Simulation summary

Calculations on Sc2Zn16Ga [R3m, no. 160] with DFT-r2SCAN yield a shortest Zn–Zn distance of 2.47 Å, a minimum Zn–Ga interatomic distance of 2.56 Å, a minimum Sc–Ga interatomic distance of 2.94 Å and a minimum Sc–Zn interatomic distance of 2.99 Å.

Calculations on NaPdPu2S4 [Cmcm, no. 63] with DFT-r2SCAN yield a minimum Pd–S interatomic distance of 2.43 Å, a minimum Pu–S interatomic distance of 2.76 Å and a minimum Na–S interatomic distance of 2.97 Å.

Calculations on Ba2Rh3IrSb4 [P-4m2, no. 115] with DFT-r2SCAN yield a minimum Rh–Sb interatomic distance of 2.66 Å, a minimum Ir–Sb interatomic distance of 2.69 Å and a minimum Ba–Sb interatomic distance of 3.54 Å.

With r2SCAN+rVV10, we obtain for CsCd2InBr8 [P-1, no. 2] a minimum In–Br interatomic distance of 2.63 Å, a minimum Cd–Br interatomic distance of 2.67 Å and a minimum Cs–Br interatomic distance of 3.60 Å.

With DFT-r2SCAN, we obtain for Sr5H(PO4)3 apatite a minimum P–O interatomic distance of 1.54 Å, a minimum Sr–H interatomic distance of 2.42 Å and a minimum Sr–O interatomic distance of 2.49 Å.

Calculations on Y3Cu4Al7 [C2/m] with DFT-r2SCAN yield a minimum Cu–Al interatomic distance of 2.47 Å, a shortest Cu–Cu distance of 2.51 Å, a shortest Al–Al distance of 2.60 Å and a minimum Y–Al interatomic distance of 3.03 Å.

With DFT-r2SCAN, we obtain for LaNi2Au [Pmma, no. 51] a shortest Ni–Ni distance of 2.45 Å, a minimum La–Ni interatomic distance of 2.68 Å and a minimum Ni–Au interatomic distance of 2.68 Å.

With DFT-r2SCAN, we obtain for LaAu3Ga2 [C2/m, no. 12] a minimum Au–Ga interatomic distance of 2.52 Å and a minimum La–Au interatomic distance of 3.25 Å.

With r2SCAN+rVV10, we obtain for Cs3RbOCl2 [Immm, no. 71] a minimum Rb–O interatomic distance of 2.70 Å, a minimum Cs–O interatomic distance of 2.75 Å and a minimum Cs–Cl interatomic distance of 3.56 Å.

With r2SCAN+U+rVV10, we obtain for FeH2Cl2 [Cccm, no. 66] a shortest H–H distance of 0.75 Å and a minimum Fe–Cl interatomic distance of 2.32 Å.

Calculations on TaCoAu [I4mm] with DFT-r2SCAN yield a minimum Ta–Co interatomic distance of 2.61 Å and a minimum Ta–Au interatomic distance of 2.72 Å.

Calculations on Mn2RuAl [F-43m] with DFT-r2SCAN yield a minimum Mn–Al interatomic distance of 2.62 Å, a shortest Mn–Mn distance of 2.62 Å and a minimum Mn–Ru interatomic distance of 2.62 Å.

Calculations on Li5IrO6 [C2/m, no. 12] with DFT-r2SCAN yield a minimum Ir–O interatomic distance of 1.89 Å and a minimum Li–O interatomic distance of 2.03 Å.

Calculations on Ba2Ag4InGe3 [P-4m2, no. 115] with DFT-r2SCAN yield a minimum Ag–Ge interatomic distance of 2.65 Å, a minimum Ag–In interatomic distance of 2.79 Å and a minimum Ba–Ge interatomic distance of 3.50 Å.

Calculations on Rh4SbAs3 [Pm, no. 6] with DFT-r2SCAN yield a minimum Rh–As interatomic distance of 2.40 Å and a minimum Rh–Sb interatomic distance of 2.59 Å.

Calculations on Hf3Ni2Ge3 [Cmcm] with DFT-r2SCAN yield a minimum Ni–Ge interatomic distance of 2.31 Å and a minimum Hf–Ge interatomic distance of 2.74 Å.

Calculations on La2NiPt4Ga3 [P-4m2, no. 115] with DFT-r2SCAN yield a minimum Pt–Ga interatomic distance of 2.52 Å, a minimum Ni–Pt interatomic distance of 2.56 Å and a minimum La–Pt interatomic distance of 3.16 Å.

With DFT-r2SCAN, we obtain for Ba2Sn6Bi [P-3m1] a shortest Sn–Sn distance of 3.08 Å, a minimum Sn–Bi interatomic distance of 3.26 Å and a minimum Ba–Sn interatomic distance of 3.70 Å.

Calculations on C20S2F14 [C2/m, no. 12] with r2SCAN+rVV10 yield a minimum C–F interatomic distance of 1.33 Å, a shortest C–C distance of 1.38 Å and a minimum C–S interatomic distance of 1.73 Å.

With r2SCAN+rVV10, we obtain for K2NaOI [P4/mmm, no. 123] a minimum Na–O interatomic distance of 2.28 Å, a minimum K–O interatomic distance of 2.68 Å and a minimum K–I interatomic distance of 3.52 Å.

Calculations on CrPd4Au2 [P1, no. 1] with DFT-r2SCAN yield a minimum Cr–Pd interatomic distance of 2.70 Å, a minimum Pd–Au interatomic distance of 2.75 Å and a shortest Pd–Pd distance of 2.76 Å.

With DFT-r2SCAN, we obtain for Mo3IrB3 [Cmcm, no. 63] a shortest B–B distance of 1.83 Å, a minimum Ir–B interatomic distance of 2.18 Å and a minimum Mo–B interatomic distance of 2.30 Å.

With DFT-r2SCAN, we obtain for InPu2F8 [Cm, no. 8] a minimum Pu–F interatomic distance of 2.29 Å and a minimum In–F interatomic distance of 2.73 Å.

With DFT-r2SCAN, we obtain for Hf6Ni7Al16 [Fm-3m, no. 225] a minimum Ni–Al interatomic distance of 2.44 Å and a minimum Hf–Al interatomic distance of 2.82 Å.